RuCo3GeSi3 (R3); DFT (r2SCAN); net spin moment: 0.2 μB per atom
tetragonal Ni<sub>3</sub>RhPt<sub>4</sub> (I4/mmm, No. 139); DFT (r2SCAN); net spin moment: 0.5 μB per atom
Zr4HfCrN6 (C2/m); DFT (PBEsol); net spin moment: 0.1 μB per atom
trigonal CrVTiN<sub>3</sub> (P3m1, No. 156); PBEsol+SOC (remark: not the ground state); net spin moment: 0.4 μB per atom
monoclinic CuGeF<sub>4</sub> (C2/c, No. 15), at 3 GPa; AM05; net spin moment: 0.2 μB per atom
CrCu3 (Pm-3m); hybrid DFT (HSE06) (remark: not the ground state); net spin moment: 1.1 μB per atom
W2MnPtNi2 (P4mm); SOGGA; net spin moment: 0.0 μB per atom
monoclinic Co<sub>2</sub>PdPtFe<sub>8</sub> (C2/m, No. 12); optPBE-vdW; net spin moment: 2.0 μB per atom
Na2CuF4 (P21/c); DFT (PBEsol); net spin moment: 0.1 μB per atom
TlFeCl6 (R-3); DFT (r2SCAN); net spin moment: 0.6 μB per atom
BrCl₅Cs₂Ru (I4mm), uniaxially strained by -0.75% along [100]; AM05; net spin moment: 0.2 μB per atom
CrPt4CoP (P4/mmm), on the lattice of CrPt4PdP; hybrid DFT (HSE06); net spin moment: 0.8 μB per atom
trigonal Tl<sub>2</sub>MnF<sub>6</sub> (P-3m1, No. 164); DFT (r2SCAN); net spin moment: 0.3 μB per atom
monoclinic CoCr<sub>2</sub>Se<sub>4</sub> (C2/m, No. 12); DFT (PBEsol); net spin moment: 1.0 μB per atom
orthorhombic W<sub>2</sub>TiVO<sub>8</sub> (Cmmm, No. 65); LDA+U (remark: not the ground state); net spin moment: 0.2 μB per atom
orthorhombic Fe<sub>2</sub>Rh<sub>3</sub>Pt<sub>2</sub>Ni (Pmm2, No. 25); DFT (r2SCAN); net spin moment: 1.3 μB per atom